First-principles data

Q: What does r2SCAN meta-GGA give for Cd3Sc3As3Se2S in Cm?
A: The average distance d<sub>avg</sub> from S to the 4 nearest atoms is 2.580 Å and the average distance d<sub>avg</sub> from Se to the 4 nearest atoms is 2.682 Å.

Q: What does DFT (PBEsol) give for monoclinic NaLi<sub>2</sub>Lu<sub>3</sub>S<sub>6</sub> in C2/m, No. 12?
A: The compression modulus is 53 GPa.

Q: What does SevenNet-l3i5 (machine-learned potential) give for cubic NiZnGaAl in F-43m, No. 216?
A: The ΔE<sub>f</sub> is -0.16 eV atom⁻¹.

Task: estimate the HSE06 hybrid DFT result for CaSc2Ir3 in P4/mmm.
Answer: average DOS within approximately ±0.2 eV of the Fermi level 0.365 states/eV per atom

Task: estimate the HSE06 hybrid DFT result for tetragonal Sc<sub>3</sub>CoIn<sub>2</sub> in P4/mmm, No. 123 (+2.4% (110) biaxial strain, out-of-plane dimension fixed).
Answer: computed band gap E<sub>g</sub> 0.00 eV

Task: estimate the optB88-vdW result for Fr2MoAgBr6 in Fm-3m.
Answer: magnetic moment per atom 0.30 μ_B/atom

Task: estimate the DFT-LDA result for rhombohedral GeSe in R-3m, No. 166 (+1.2% shear deformation between [1-100] and [11-20]).
Answer: energy relative to the unstrained structure 0.474 meV/atom and τ 0.517 GPa

Q: What does r2SCAN meta-GGA give for rhombohedral Ga<sub>2</sub>NP in R3m, No. 160 (remark: without LO-TO splitting)?
A: The highest phonon wavenumber at q = 0 (without LO–TO splitting) is 640 cm^-1.

Q: What does rVV10 give for trigonal Hf<sub>2</sub>PtTe<sub>6</sub> in P-3m1, No. 164 (remark: without LO-TO splitting)?
A: The highest phonon wavenumber at q = 0 (without LO–TO splitting) is 174 cm^-1.

Q: What does PBEsol+D3(BJ) give for Cd7S6Se in R3m (remark: doubtful: it includes the strain energy of another functional's geometry)?
A: The ΔE<sub>f</sub> is -0.66 eV atom⁻¹.

Task: estimate the rVV10 result for rhombohedral KGaSSe in R3m, No. 160.
Answer: atomic volume 23.7 Å3/atom

Task: estimate the DFT (PBEsol) result for orthorhombic ScWN<sub>3</sub> in Pmc2<sub>1</sub>, No. 26.
Answer: ΔE<sub>f</sub> -0.97 eV atom⁻¹